At the r2SCAN on rescaled PBEsol geometries level, a self-supporting film (orientation (0001), thickness 0.99 nm) of Co (P6$_{3}$/mmc) (5 monolayers) (remark: a lower magnetic state may have been missed) shows a maximum atomic magnetic moment of 1.89 μB, an algebraically smallest magnetic moment on any atom (largest moment defined as positive) of 1.82 μB and a sum of local magnetic moments per 5-atom cell of 9.26 μB.

At the r2SCAN level, a self-supporting film (orientation (110), thickness 0.67 nm) of Rh (Fm$\bar{3}$m) (5 monolayers) (remark: magnetic here, unlike the bulk, perhaps spuriously; functionals differ widely on its moments) shows a maximum atomic magnetic moment of 0.71 μB, an algebraically smallest magnetic moment on any atom (largest moment defined as positive) of 0.06 μB and a sum of local magnetic moments per 5-atom cell of 2.54 μB.